Calculated properties

[PBE] CaZrO3 [P3m1]: lowest zone-centre optic mode frequency (negative when imaginary) = 164.0 1/cm